Simulation summary

Compound, Space group, System, Method, Remark, Result
LaNb2O6, Pnma, start: r²SCAN, G0W0 from r²SCAN, -, lifetime of electrons at 2 eV by G0W0 2.8 fs; inelastic mean free path of electrons at 2 eV by G0W0 0.1 nm; inelastic mean free path of electrons at 5 eV by G0W0 0.2 nm
FeRhBe2, "Fm-3m, no. 225", -, GGA-PBEsol, -, energy of formation -0.34 eV per atom
Zr2(PO2F2)2(PO3F)(PO4)F, "P21/m, no. 11", -, HSE, -, computed band gap 6.37 eV
Ca4HfAs4, "R-3m, no. 166", -, r²SCAN, -, volume 26.2 Å³ per atom
Sr6(O2)7, P21/c, -, r²SCAN, the magnetic order is undecided, largest atomic moment 0.58 μB; magnetisation 0.00 T; lead of parallel spins over the best other order -1 meV per magnetic atom
ordered Rb0.5Li0.5NO3, "P-4m2, no. 115", -, G0W0 from r²SCAN, -, least direct gap by G0W0 from r2SCAN 8.67 eV; excess of the least direct gap over the band gap by G0W0 from r2SCAN 0.01 eV
Tb2Tc2O7, Fd-3m, transition: Néel, HSE06 fit to orders, -, mean-field Néel temperature by the fit to orders in HSE06 48 K; Curie-Weiss temperature by the fit to orders in HSE06 -179 K
Cr3Mn2, "I4/mmm, no. 139", (1 1 8)-oriented surface, r²SCAN+rVV10, -, work function 3.91 eV
MnAlO2(BO3), "P-1, no. 2", -, r²SCAN+U, -, volume 8.4 Å³ per atom
Zn4BeTe5, "R3m, no. 160", -, HSE06+D3, -, volume 26.3 Å³ per atom
Co2FeOsO6, "R3, no. 146", -, r²SCAN+U, -, volume 10.4 Å³ per atom
CaGd4Y11Ru4I20, "P1, no. 1", -, r²SCAN, -, energy of formation -1.26 eV per atom
Cu4PdO5, C2/c, -, HSE, -, largest atomic moment 0.71 μB; magnetisation 0.00 T; lead of parallel spins over the best other order -15 meV per magnetic atom
V2ZnSn2, "P3m1, no. 156", -, r²SCAN, -, energy of formation -0.08 eV per atom
Mg5SiSb2, "I-4m2, no. 119", -, r²SCAN, -, volume 26.2 Å³ per atom
Mg2Ga2O5, "P-3m1, no. 164", -, r²SCAN, -, volume 10.8 Å³ per atom